Relaxed structures from a DFT study of N on P's site at the B core of the 30° Shockley partial in BP (F-43m)

They can include metastable forms and reference structures, such as a clean host or a free molecule. Learned potentials proposed many of the starting structures, and made any amorphous part.

The defect in the dipole's cell (B288NP287, charge -2), relaxed in r2SCAN:
576
Lattice="17.1489 -15.7539 0.7958 16.2748 15.7539 -0.6512 0 0 12.8304" pbc="T T T"
P 10.003 7.541 -0.245
B 11.876 8.189 -0.155
B 22.998 8.197 -0.195
P 13.772 4.906 -0.101
P 19.34 4.909 -0.08
B 15.627 5.56 -0.08
B 21.177 5.572 -0.122
P 15.61 7.525 -0.093
P 21.16 7.528 -0.134
B 17.464 8.177 -0.089
P 17.471 10.142 -0.068
P 11.89 10.165 -0.136
B 13.765 10.806 -0.076
B 19.322 10.795 -0.086
P 17.551 2.287 -0.011
B 13.819 2.941 -0.046
B 19.385 2.948 -0.034
P 13.808 12.773 -0.014
P 19.351 12.761 -0.035
B 15.679 13.429 0.011
P 10.29 -0.354 0.133
P 15.805 -0.333 0.085
B 12.11 0.309 0.085
B 17.633 0.323 0.069
B 10.354 -2.329 0.234
B 21.465 -2.28 0.217
B 23.337 0.291 0.219
P 23.419 -5.536 0.364
B 8.579 -4.999 0.38
P 8.556 -3.068 0.37
P 25.273 -2.791 0.421
P 6.723 -5.617 0.47
B 25.271 -4.824 0.47
B 4.921 -2.338 0.576
B 27.204 -2.255 0.722
P 4.996 -0.347 0.716
B 3.186 0.324 0.776
P 32.94 -0.337 0.927
B 31.126 0.333 0.969
P 3.364 2.303 0.953
B 5.267 2.944 1.03
P 27.277 -0.294 1.077
P 5.306 4.917 1.1
B 27.571 2.983 1.229
P 27.604 4.94 1.256
B 7.189 5.552 1.253
B 9.066 8.22 1.323
P 9.134 2.233 1.425
P 25.721 2.343 1.408
P 10.961 4.897 1.424
B 23.936 5.61 1.373
P 23.927 7.55 1.379
B 10.997 2.924 1.49
B 22.146 2.971 1.511
P 16.564 4.905 1.533
P 22.109 4.927 1.469
B 12.824 5.56 1.483
B 18.409 5.56 1.523
P 12.813 7.531 1.465
P 18.39 7.521 1.511
B 14.677 8.181 1.506
B 20.234 8.174 1.483
P 14.689 10.149 1.528
P 20.235 10.13 1.501
B 16.55 10.801 1.545
B 20.407 0.327 1.648
P 14.769 2.285 1.581
P 20.324 2.293 1.569
B 16.611 2.943 1.58
P 16.588 12.768 1.601
B 18.444 13.426 1.594
B 16.816 -12.772 1.745
P 13.043 -0.339 1.704
P 18.579 -0.331 1.676
N 24.062 -0.27 1.708
B 9.338 0.292 1.719
B 14.871 0.321 1.677
P 14.958 -13.436 1.752
P 16.865 -10.807 1.804
B 18.729 -10.15 1.823
P 18.749 -8.18 1.847
B 15.032 -7.535 1.841
P 15.019 -5.572 1.831
B 16.865 -4.915 1.821
P 11.285 -2.973 1.837
P 16.823 -2.952 1.776
B 13.114 -2.305 1.783
B 18.666 -2.295 1.774
B 13.175 -10.154 1.851
P 13.185 -8.193 1.869
B 20.616 -7.521 1.889
P 20.613 -5.542 1.873
B 11.322 -4.936 1.879
B 22.486 -4.862 1.931
P 22.442 -2.866 1.858
B 24.242 -1.956 1.871
P 24.352 -8.209 2.028
B 9.504 -7.569 1.96
P 9.495 -5.629 1.964
B 7.64 -2.437 1.998
P 7.643 -0.537 1.985
B 25.518 0.422 1.983
P 26.226 -5.537 2.097
B 5.8 -4.976 2.101
P 5.807 -3.029 2.139
B 28.111 -4.918 2.252
P 28.144 -2.948 2.318
B 5.966 0.303 2.338
B 30.042 -2.314 2.39
P 2.256 -0.339 2.366
B 0.434 0.329 2.41
P 30.198 -0.332 2.546
B 28.407 0.339 2.615
P 6.203 2.259 2.638
P 28.499 2.323 2.774
B 8.128 2.869 2.937
P 8.13 4.869 2.902
B 26.698 5.612 2.88
B 23.213 0.265 3.03
B 24.839 3.113 2.968
P 24.842 5.012 2.969
B 10.004 5.551 2.992
P 10.003 7.542 2.96
B 23.005 8.18 3.013
P 11.969 2.272 3.139
P 23.082 2.295 3.081
P 13.771 4.906 3.107
P 19.345 4.906 3.126
B 15.626 5.56 3.128
B 21.183 5.567 3.084
P 15.61 7.525 3.114
P 21.163 7.523 3.075
B 11.875 8.191 3.054
B 17.464 8.178 3.119
P 17.471 10.142 3.139
P 11.888 10.169 3.073
B 13.763 10.809 3.133
B 19.322 10.796 3.122
P 21.356 -0.324 3.242
P 17.556 2.287 3.195
B 13.818 2.941 3.162
B 19.391 2.944 3.169
P 13.802 12.777 3.197
P 19.352 12.762 3.171
B 15.674 13.43 3.222
P 17.721 -13.44 3.335
P 10.283 -0.354 3.344
P 15.813 -0.333 3.292
B 12.106 0.308 3.294
B 17.647 0.323 3.272
B 14.061 -12.767 3.381
B 19.597 -12.778 3.36
P 14.096 -10.806 3.434
P 19.65 -10.812 3.426
B 15.946 -10.15 3.418
P 15.96 -8.187 3.44
B 17.814 -7.531 3.446
P 17.803 -5.568 3.434
B 14.09 -4.918 3.434
P 14.048 -2.956 3.391
P 19.614 -2.948 3.403
B 10.353 -2.328 3.443
B 15.885 -2.297 3.368
B 21.455 -2.278 3.421
B 21.526 -10.165 3.487
P 10.427 -8.203 3.545
P 21.547 -8.187 3.508
B 12.265 -7.536 3.484
P 12.251 -5.58 3.475
B 19.656 -4.91 3.456
B 23.418 -7.529 3.597
P 23.425 -5.534 3.565
B 8.578 -4.998 3.588
B 25.287 -4.835 3.638
P 8.553 -3.062 3.579
P 25.3 -2.81 3.59
P 6.726 -5.625 3.678
B 4.922 -2.336 3.783
B 25.748 0.5 3.848
B 27.23 -2.257 3.919
P 5.003 -0.347 3.919
B 3.192 0.324 3.979
P 32.923 -0.336 4.148
P 27.445 -0.294 4.176
B 31.095 0.333 4.191
P 3.365 2.303 4.159
B 5.268 2.944 4.236
P 5.306 4.917 4.306
B 27.602 3.018 4.403
P 25.779 2.371 4.464
P 27.619 4.959 4.453
B 7.189 5.553 4.459
B 9.065 8.223 4.527
P 9.132 2.232 4.633
P 10.96 4.896 4.632
B 23.938 5.604 4.605
P 23.927 7.547 4.606
P 24.17 -0.294 4.745
B 10.996 2.923 4.698
B 22.155 2.933 4.709
P 16.565 4.905 4.74
P 22.116 4.907 4.673
B 12.824 5.559 4.69
B 18.41 5.559 4.729
P 12.813 7.53 4.672
P 18.39 7.52 4.718
B 14.678 8.18 4.713
B 20.235 8.173 4.689
P 14.69 10.148 4.734
P 20.235 10.13 4.708
P 14.77 2.285 4.788
P 20.327 2.29 4.778
B 16.613 2.942 4.786
B 16.551 10.8 4.752
P 16.59 12.766 4.807
B 18.446 13.426 4.8
P 13.046 -0.339 4.909
P 18.595 -0.331 4.887
B 9.327 0.291 4.927
B 14.874 0.321 4.882
B 20.435 0.331 4.856
P 14.951 -13.437 4.964
B 16.812 -12.774 4.956
P 16.862 -10.809 5.012
B 18.725 -10.154 5.031
B 15.035 -7.53 5.048
P 15.021 -5.57 5.038
B 16.867 -4.913 5.029
P 11.286 -2.973 5.044
P 16.825 -2.95 4.984
B 13.115 -2.305 4.99
B 18.669 -2.294 4.983
B 13.184 -10.142 5.055
P 13.19 -8.187 5.075
P 18.744 -8.186 5.054
B 20.609 -7.532 5.096
P 20.605 -5.561 5.078
B 11.322 -4.936 5.086
B 22.468 -4.894 5.135
P 22.444 -2.92 5.067
B 24.31 -2.229 5.123
P 24.352 -8.207 5.234
B 9.504 -7.571 5.17
P 9.495 -5.63 5.171
B 7.638 -2.436 5.209
P 26.225 -5.53 5.301
B 5.799 -4.977 5.307
P 5.806 -3.03 5.345
P 7.641 -0.536 5.269
B 28.107 -4.912 5.463
P 28.14 -2.936 5.535
B 5.952 0.305 5.546
B 30.033 -2.308 5.608
P 2.264 -0.339 5.567
B 0.449 0.329 5.611
P 30.137 -0.323 5.787
P 6.2 2.26 5.846
B 28.292 0.363 5.863
P 28.459 2.336 5.987
B 8.127 2.869 6.145
P 8.129 4.869 6.109
B 26.707 5.597 6.087
B 24.901 2.95 6.174
P 24.875 4.926 6.174
B 10.003 5.551 6.198
P 10.003 7.542 6.167
B 23 8.194 6.219
P 11.97 2.273 6.347
P 23.084 2.303 6.316
P 13.772 4.906 6.315
P 19.344 4.905 6.332
B 15.627 5.56 6.335
B 21.183 5.56 6.286
P 15.61 7.525 6.322
P 21.164 7.52 6.278
B 11.876 8.189 6.259
B 17.464 8.177 6.327
P 17.471 10.142 6.347
P 11.891 10.165 6.278
B 13.765 10.807 6.338
B 19.322 10.794 6.33
B 23.22 0.353 6.396
P 17.555 2.286 6.402
B 13.82 2.941 6.369
B 19.39 2.944 6.376
P 13.81 12.774 6.4
P 19.351 12.761 6.38
B 15.68 13.43 6.426
P 17.726 -13.44 6.541
P 10.291 -0.354 6.549
P 15.814 -0.333 6.498
P 21.383 -0.321 6.473
B 12.112 0.309 6.501
B 17.648 0.323 6.478
B 14.044 -12.769 6.592
B 19.599 -12.779 6.567
P 14.09 -10.806 6.643
P 19.65 -10.813 6.633
B 15.944 -10.151 6.626
P 15.959 -8.187 6.648
P 17.804 -5.567 6.641
B 14.09 -4.919 6.642
P 14.048 -2.957 6.599
P 19.621 -2.946 6.608
B 10.354 -2.329 6.65
B 15.886 -2.297 6.576
B 21.473 -2.282 6.628
B 21.525 -10.168 6.695
P 21.545 -8.192 6.715
B 12.265 -7.54 6.692
B 17.814 -7.532 6.653
P 12.25 -5.582 6.683
B 19.659 -4.912 6.663
P 10.426 -8.211 6.753
B 23.416 -7.536 6.806
P 23.418 -5.547 6.776
B 8.579 -5 6.795
P 8.556 -3.069 6.785
P 25.292 -2.861 6.827
P 6.724 -5.619 6.885
B 25.288 -4.861 6.867
B 4.92 -2.338 6.991
B 27.207 -2.254 7.144
P 4.995 -0.347 7.131
B 3.184 0.324 7.19
P 32.942 -0.336 7.338
B 31.13 0.335 7.38
P 3.363 2.302 7.368
B 5.267 2.943 7.445
P 27.359 -0.284 7.502
P 5.305 4.915 7.515
B 27.596 3.021 7.645
P 27.619 4.961 7.673
B 7.188 5.55 7.668
B 9.068 8.214 7.739
P 9.134 2.233 7.841
P 25.767 2.389 7.83
P 10.96 4.9 7.84
B 23.938 5.604 7.788
P 23.928 7.547 7.794
B 10.997 2.925 7.905
B 22.148 2.959 7.926
P 16.566 4.904 7.948
P 22.112 4.919 7.884
B 12.824 5.56 7.898
B 18.412 5.557 7.938
P 12.813 7.531 7.881
P 18.391 7.518 7.926
B 14.677 8.181 7.921
B 20.237 8.168 7.897
P 14.688 10.149 7.943
P 20.236 10.127 7.915
P 14.772 2.285 7.997
P 20.325 2.293 7.985
B 16.616 2.941 7.995
B 16.55 10.801 7.961
P 16.589 12.768 8.017
B 18.444 13.427 8.009
P 13.048 -0.339 8.119
P 18.589 -0.33 8.094
P 24.078 -0.279 8.103
B 9.338 0.292 8.134
B 14.879 0.321 8.092
B 20.419 0.331 8.067
P 14.959 -13.435 8.166
B 16.816 -12.772 8.16
P 16.864 -10.808 8.219
B 18.726 -10.154 8.238
P 15.021 -5.569 8.246
B 16.867 -4.913 8.236
P 16.827 -2.95 8.191
B 13.116 -2.305 8.198
B 18.672 -2.294 8.19
B 13.185 -10.141 8.267
P 13.19 -8.185 8.285
P 18.744 -8.187 8.262
B 15.036 -7.53 8.257
B 20.608 -7.535 8.304
P 20.602 -5.564 8.287
B 11.323 -4.936 8.294
B 22.462 -4.9 8.346
P 11.286 -2.973 8.252
P 22.432 -2.928 8.282
B 24.284 -2.234 8.344
P 24.352 -8.212 8.444
B 9.505 -7.57 8.375
P 9.495 -5.63 8.379
B 7.64 -2.437 8.413
P 7.643 -0.537 8.399
B 25.762 0.531 8.413
P 26.231 -5.549 8.514
B 5.8 -4.977 8.516
P 5.807 -3.03 8.554
B 28.114 -4.922 8.667
P 28.152 -2.95 8.734
B 30.051 -2.315 8.809
P 2.255 -0.339 8.781
B 0.434 0.329 8.826
B 5.965 0.303 8.754
P 30.234 -0.335 8.971
B 28.46 0.336 9.046
P 6.203 2.259 9.053
P 28.51 2.329 9.191
P 8.129 4.869 9.318
B 26.701 5.616 9.298
B 8.128 2.869 9.353
B 24.841 3.114 9.397
P 24.842 5.015 9.39
B 10.003 5.552 9.41
P 10.001 7.545 9.381
B 23.005 8.179 9.427
P 23.063 2.329 9.542
P 13.772 4.906 9.522
P 19.346 4.905 9.543
B 15.627 5.56 9.542
B 21.186 5.559 9.504
P 15.61 7.525 9.529
P 21.165 7.518 9.491
B 11.875 8.191 9.47
B 17.464 8.177 9.533
P 11.888 10.167 9.49
B 19.323 10.795 9.536
P 11.969 2.273 9.554
P 17.559 2.287 9.613
B 13.819 2.94 9.576
B 19.394 2.943 9.589
P 17.471 10.142 9.553
B 13.763 10.807 9.55
P 13.806 12.775 9.614
P 19.352 12.762 9.586
B 15.677 13.43 9.639
P 15.82 -0.332 9.711
P 21.322 -0.316 9.714
B 12.107 0.308 9.708
B 17.659 0.324 9.695
B 23.108 0.358 9.681
P 17.72 -13.44 9.751
B 14.068 -12.763 9.799
B 19.597 -12.78 9.776
P 19.648 -10.814 9.841
B 15.949 -10.148 9.834
P 17.803 -5.567 9.85
B 14.091 -4.917 9.85
P 14.05 -2.955 9.806
P 19.617 -2.948 9.82
B 15.888 -2.296 9.784
B 21.464 -2.279 9.844
P 10.283 -0.354 9.758
P 14.1 -10.802 9.851
B 21.524 -10.168 9.903
P 15.961 -8.185 9.856
P 21.544 -8.192 9.924
B 12.267 -7.534 9.9
B 17.814 -7.531 9.861
P 12.252 -5.578 9.89
B 19.656 -4.912 9.872
B 10.353 -2.328 9.858
P 10.428 -8.2 9.962
B 23.416 -7.537 10.015
P 23.42 -5.548 9.984
B 8.578 -4.998 10.003
P 8.553 -3.062 9.994
P 25.304 -2.87 10.025
P 6.726 -5.626 10.093
B 25.292 -4.864 10.071
B 4.922 -2.336 10.198
B 27.232 -2.267 10.33
P 5.003 -0.348 10.335
B 25.802 0.527 10.303
B 3.191 0.324 10.395
P 27.478 -0.3 10.598
P 32.931 -0.337 10.571
B 31.109 0.331 10.618
P 3.365 2.303 10.575
B 5.268 2.944 10.652
P 5.306 4.917 10.723
B 27.612 3.025 10.823
P 25.792 2.388 10.896
P 27.624 4.963 10.871
B 7.189 5.552 10.877
P 9.132 2.232 11.048
P 10.96 4.896 11.048
B 23.936 5.61 11.025
P 23.926 7.55 11.022
B 9.063 8.227 10.954
B 10.996 2.923 11.113
P 22.113 4.913 11.11
B 12.824 5.559 11.106
B 18.41 5.56 11.145
P 12.814 7.53 11.088
P 18.39 7.52 11.133
B 14.678 8.18 11.128
B 20.234 8.174 11.104
P 20.235 10.13 11.122
P 14.77 2.285 11.203
P 20.325 2.292 11.206
B 16.613 2.942 11.202
B 22.151 2.942 11.161
P 16.565 4.905 11.155
P 14.69 10.147 11.151
B 16.552 10.799 11.168
P 16.591 12.765 11.224
B 18.447 13.426 11.216
P 13.045 -0.339 11.323
P 18.594 -0.33 11.328
P 24.213 -0.272 11.265
B 9.327 0.291 11.342
B 14.873 0.321 11.297
B 20.432 0.333 11.313
P 14.954 -13.437 11.382
B 16.814 -12.774 11.373
P 16.863 -10.809 11.429
B 18.726 -10.154 11.447
B 16.867 -4.913 11.445
P 16.825 -2.95 11.4
B 13.115 -2.305 11.404
B 18.668 -2.294 11.402
B 13.188 -10.139 11.472
P 13.192 -8.184 11.492
P 18.745 -8.186 11.47
B 15.036 -7.529 11.464
B 20.609 -7.531 11.512
P 15.022 -5.569 11.454
P 20.605 -5.559 11.495
B 11.322 -4.936 11.502
P 11.286 -2.973 11.459
P 22.445 -2.917 11.488
B 24.314 -2.224 11.533
B 9.504 -7.569 11.587
P 9.495 -5.629 11.587
B 22.468 -4.892 11.553
B 7.637 -2.436 11.625
P 24.351 -8.207 11.654
P 26.22 -5.523 11.734
B 5.799 -4.977 11.721
P 7.641 -0.536 11.687
P 5.806 -3.03 11.76
B 28.107 -4.914 11.88
P 28.14 -2.941 11.949
B 30.034 -2.311 12.024
P 2.266 -0.34 11.985
B 0.453 0.329 12.031
B 5.952 0.305 11.962
P 30.138 -0.328 12.211
B 28.286 0.348 12.289
P 6.2 2.26 12.261
P 28.457 2.323 12.404
P 8.129 4.868 12.525
B 26.705 5.597 12.503
B 8.127 2.868 12.56
B 24.898 2.967 12.595
P 24.872 4.934 12.591
B 10.003 5.55 12.615
P 11.97 2.273 12.762
P 23.103 2.28 12.776
P 21.427 -0.326 12.935
P 17.728 -13.44 12.958
B 14.042 -12.774 13.01
B 19.601 -12.778 12.983
P 19.651 -10.812 13.049
B 15.943 -10.152 13.042
P 14.046 -2.957 13.014
P 19.617 -2.944 13.024
B 15.883 -2.298 12.991
P 14.089 -10.809 13.06
B 21.526 -10.165 13.111
P 15.959 -8.188 13.064
P 21.547 -8.187 13.132
B 12.265 -7.54 13.108
B 17.814 -7.531 13.069
P 12.25 -5.582 13.098
P 17.804 -5.566 13.058
B 14.089 -4.919 13.057
B 19.659 -4.908 13.079
P 10.426 -8.211 13.17
B 23.416 -7.53 13.224
